1. clean (110)-oriented NiAl surface, C atom (bonded to 3 H and Zn; one of 2 alike) of intact adsorbed ZnMe2, coverage = 1.08/nm2: RPBE ΔSCF on r²SCAN+rVV10 geometries (remark: its lab check passed, but had no case like this; at best metastable, as a reacted form is lower) Fermi-referenced C 1s XPS binding energy calibrated to a single measured peak 282.88 eV
2. α-cristobalite SiO<sub>2</sub>(101) with OSiMe3 and OH coverages of 2.4 and 2.4 nm⁻², surface C atom (bonded to 3 H, and to O of the adsorbate; 1.3 Å below the adsorbate-free surface's top heavy atom) beside reacted O2 (turned into CH3O2 (with CH3 from the slab, on Si)), coverage = 0.61/nm2: r²SCAN ΔSCF on r²SCAN+rVV10 geometries (remark: its lab check passed, but had no case like this; one of several forms of this termination; other products may be lower) C 1s binding energy (referenced to the vacuum level of the adsorbate-free surface, calibrated to one measured line) 291.47 eV
3. pristine am-InGaZnO<sub>4</sub> surface, C atom (in C9H17N2Zr; bonded to H, 2 C and Zr; one of 5 alike) of reacted ZrCp(NMe2)3 (split into C9H17N2Zr (on O and Zn) and C2H6N (on Ga)), coverage = 0.86/nm2: r²SCAN ΔSCF on r²SCAN+rVV10 geometries (remark: its lab check passed, but had no case like this; one small patch, and a learned potential made the glass; other products may be lower) C 1s binding energy (referenced to the vacuum level of the adsorbate-free surface, calibrated to one measured line) 291.23 eV
4. Ru(0001) surface with a monolayer of hydrogen adsorbed at fcc hollow sites, C atom (in C9H24NO3Si, which has no bond to the surface; bonded to 2 H, O and C; 4.1 Å above the adsorbate-free surface's top heavy atom; one of 2 alike) of reacted (3-aminopropyl)triethoxysilane (turned into C9H24NO3Si (with H from the slab, with no bond to the surface)), coverage = 0.63/nm2: r²SCAN ΔSCF on r²SCAN+rVV10 geometries (remark: its lab check passed, but had no case like this; other products may be lower; the hole is probably overscreened in this small cell) Fermi-referenced C 1s XPS binding energy calibrated to a single measured peak 287.21 eV
5. clean (110)-oriented RuAl surface, C atom (bonded to 2 H and 2 C; one of 2 alike) of intact adsorbed tricarbonyl(1,3-cyclohexadiene)ruthenium, coverage = 1.00/nm2: r²SCAN ΔSCF on r²SCAN+rVV10 geometries (remark: its lab check passed, but had no case like this; a charge-transfer final state, so the main line may lie higher) Fermi-referenced C 1s XPS binding energy calibrated to a single measured peak 284.60 eV
6. hydroxylated α-Al2O3(0001), with 15.3 bridging OH per nm², C atom (in CH3; bonded to 3 H, and to O of the surface) of reacted CH2 (turned into CH3 (with H from the slab, on O)), coverage 0.73 per nm²: r²SCAN ΔSCF on r²SCAN+rVV10 geometries (remark: other products may be lower) C 1s binding energy (referenced to the vacuum level of the adsorbate-free surface, calibrated to one measured line) 290.30 eV
7. (2×1)-reconstructed Si(100) surface with each dimer atom capped by one H, C atom (in C5H5Mg; bonded to H, 2 C and Mg; one of 5 alike) of the adsorbed product of the step Si-H* + MgCp2 → Si-Mg(C5H5)* + CpH, coverage = 0.85/nm2: PBEsol ΔSCF on r²SCAN+rVV10 geometries (remark: its lab check passed, but had no case like this; the product may have lower forms) C 1s binding energy (referenced to the vacuum level of the adsorbate-free surface, calibrated to one measured line) 289.56 eV
8. hydroxylated monoclinic HfO2(-111), with 2.3 terminal OH and 2.3 bridging OH per nm², C atom (bonded to 3 C and Ru; one of 3 alike) of intact adsorbed (2,4-dimethylpentadienyl)(ethylcyclopentadienyl)ruthenium, coverage 0.76 per nm²: r²SCAN ΔSCF on r²SCAN+rVV10 geometries (remark: its lab check passed, but had no case like this) C 1s binding energy (referenced to the vacuum level of the adsorbate-free surface, calibrated to one measured line) 290.19 eV
9. gaseous 2,4-dimethyl-1,3-pentadiene (Hdmpd), C atom (bonded to 3 H and C; the lower in binding energy of 2 such; one of 2 alike), one molecule in free space: r²SCAN ΔSCF on r²SCAN+rVV10 geometries C 1s photoelectron peak position on a vacuum-referenced binding-energy scale calibrated with one experimental line 290.45 eV, ΔE<sub>B</sub>(C 1s) relative to C bound to 4 H in CH<sub>4</sub>(g) -0.39 eV, ΔBE_initial(C 1s) vs. C bonded to 4 H in CH<sub>4</sub>(g) 0.34 eV, screening contribution to the C 1s binding energy shift with respect to C bound to 4 H atoms in gaseous CH<sub>4</sub> -0.73 eV
10. CoSi<sub>2</sub>(111) (bare, Si-Co-Si termination), C atom (bonded to 3 H and N; one of 3 alike) of intact adsorbed NMe3, coverage = 0.91/nm2: r²SCAN ΔSCF on r²SCAN+rVV10 geometries (remark: its lab check passed, but had no case like this) Fermi-referenced C 1s XPS binding energy calibrated to a single measured peak 285.79 eV
11. hydrogen-passivated Si<sub>0.5</sub>Ge<sub>0.5</sub>(100)-2×1 surface (one H on each dimer atom), C atom (in CH3; bonded to 3 H, and to Si of the surface; one of 2 alike) of reacted InMe3 (split into CH3In (on Ge) and 2 × CH3 (on Si)), coverage = 0.82/nm2: HSE06 ΔSCF on r²SCAN+rVV10 geometries (remark: its lab check passed, but had no case like this; one random arrangement of the alloy; other products may be lower) C 1s binding energy (referenced to the vacuum level of the adsorbate-free surface, calibrated to one measured line) 289.04 eV
12. bare (110)-oriented tungsten surface, C atom (in CH3; bonded to 3 H, and to 3 W of the surface) of reacted Pt(MeCp)Me3 (split into C8H13Pt (on W) and CH3 (on W)), coverage = 0.88/nm2: RPBE ΔSCF on r²SCAN+rVV10 geometries (remark: its lab check passed, but had no case like this; other products may be lower) Fermi-referenced C 1s XPS binding energy calibrated to a single measured peak 284.20 eV
13. bare (111)-oriented rhodium surface, C atom (bonded to 3 H and Si; C-Si 1.89 Å) of intact adsorbed SiMe4, coverage = 1.01/nm2: PBEsol ΔSCF on r²SCAN+rVV10 geometries (remark: its lab check passed, but had no case like this) Fermi-referenced C 1s XPS binding energy calibrated to a single measured peak 283.23 eV
14. gaseous benzotriazole, C atom (bonded to H and 2 C; C-C 1.38 to 1.40 Å), one molecule in free space: PBEsol ΔSCF on r²SCAN+rVV10 geometries C 1s photoelectron peak position on a vacuum-referenced binding-energy scale calibrated with one experimental line 290.64 eV, ΔE<sub>B</sub>(C 1s) relative to C bound to 4 H in CH<sub>4</sub>(g) -0.19 eV
15. bare TiN(100), C atom (in C3H9Si; bonded to 3 H and Si; one of 2 alike) of reacted SiMe3Cl (split into C3H9Si (on N and Ti) and Cl (on Ti)), coverage 0.86 per nm²: r²SCAN ΔSCF on r²SCAN+rVV10 geometries (remark: its lab check passed, but had no case like this; other products may be lower) Fermi-referenced C 1s XPS binding energy calibrated to a single measured peak 285.21 eV
16. gaseous (tert-butylimido)tris(diethylamido)tantalum (Ta(NtBu)(NEt2)3), C atom (bonded to N and 3 C), isolated molecule: PBEsol ΔSCF on r²SCAN+rVV10 geometries (remark: its lab check passed, but lacked some of these elements) C 1s photoelectron peak position on a vacuum-referenced binding-energy scale calibrated with one experimental line 290.94 eV, ΔE<sub>B</sub>(C 1s) relative to C bound to 4 H in CH<sub>4</sub>(g) 0.10 eV
17. clean (100)-oriented MgO surface, C atom (bonded to 2 H, O and C) of intact adsorbed EtOH, coverage = 0.71/nm2: HSE06 ΔSCF on r²SCAN+rVV10 geometries C 1s binding energy (referenced to the vacuum level of the adsorbate-free surface, calibrated to one measured line) 291.39 eV
18. bare (0001)-oriented cobalt surface, C atom (in C4H10Al; bonded to 2 H, C and Al; C-C 1.53 Å, C-Al 2.03 Å) of reacted AlEt3 (split into C4H10Al (on Co) and C2H5 (on Co)), coverage = 1.19/nm2: PBEsol ΔSCF on r²SCAN+rVV10 geometries (remark: its lab check passed, but had no case like this; other products may be lower) Fermi-referenced C 1s XPS binding energy calibrated to a single measured peak 283.33 eV
19. bare (110)-oriented molybdenum surface, C atom (in C12H11Mo; bonded to H, 2 C and Mo, and to Mo of the surface; C-C 1.43 to 1.47 Å, C-Mo 2.47 Å, C-surface Mo 2.70 Å) of reacted Mo(C6H6)2 (split into C12H11Mo (on Mo) and H (on Mo)), coverage = 0.89/nm2: r²SCAN ΔSCF on r²SCAN+rVV10 geometries (remark: its lab check passed, but had no case like this; other products may be lower) Fermi-referenced C 1s XPS binding energy calibrated to a single measured peak 284.25 eV
20. pristine NiSi(010) in the Pnma setting with b as the smallest lattice parameter, C atom (in C10H10Ru; bonded to 2 C and Ru, and to Si of the surface) of reacted RuCp2 (rearranged), coverage = 0.89/nm2: PBEsol ΔSCF on r²SCAN+rVV10 geometries (remark: its lab check passed, but had no case like this; the thin slab distorts; the surface is metastable, as it has a lower form; other products may be lower) Fermi-referenced C 1s XPS binding energy calibrated to a single measured peak 284.66 eV
21. bare (111)-oriented copper surface, C atom (bonded to 2 H and 2 C; one of 2 alike) of intact adsorbed tricarbonyl(1,3-cyclohexadiene)ruthenium, coverage = 1.14/nm2: PBEsol ΔSCF on r²SCAN+rVV10 geometries (remark: its lab check passed, but had no case like this; at best metastable, as a reacted form is lower; the hole is probably overscreened in this small cell; a charge-transfer final state, so the main line may lie higher) Fermi-referenced C 1s XPS binding energy calibrated to a single measured peak 285.29 eV
22. p(2×2)-O/Ir(111) (0.25 ML, fcc hollow), C atom (bonded to 3 H and N; C-N 1.35 Å; one of 2 alike) of intact adsorbed ZrCp(NMe2)3, coverage = 0.98/nm2: RPBE ΔSCF on r²SCAN+rVV10 geometries (remark: its lab check passed, but had no case like this) Fermi-referenced C 1s XPS binding energy calibrated to a single measured peak 284.70 eV
23. hydroxylated wurtzite ZnO(0001), with 5.6 bridging OH per nm², C atom (in C2H5S; bonded to 3 H and C) of reacted EtSH (split into C2H5S (on Zn) and H (on O)), coverage 0.92 per nm²: r²SCAN ΔSCF on r²SCAN+rVV10 geometries (remark: its lab check passed, but had no case like this; the slab has an unscreened polarization field; the slab's own field lowers the top's lines by roughly 0.2 eV against the substrate's; other products may be lower) C 1s binding energy (referenced to the vacuum level of the adsorbate-free surface, calibrated to one measured line) 288.55 eV
24. bare β-Si3N4(0001), C atom (bonded to 3 H and N; one of 2 alike) of intact adsorbed HNMe2, coverage 0.67 per nm²: PBEsol ΔSCF on r²SCAN+rVV10 geometries (remark: its lab check passed, but had no case like this; the surface is metastable, as it has a lower form) C 1s binding energy (referenced to the vacuum level of the adsorbate-free surface, calibrated to one measured line) 291.67 eV
25. gaseous N,N'-dimethyl-2,4-pentanediimine (enamine) (Hnacnac), C atom (bonded to H and 2 C), one molecule in free space: HSE06 ΔSCF on r²SCAN+rVV10 geometries C 1s photoelectron peak position on a vacuum-referenced binding-energy scale calibrated with one experimental line 288.93 eV, ΔE<sub>B</sub>(C 1s) relative to C bound to 4 H in CH<sub>4</sub>(g) -1.91 eV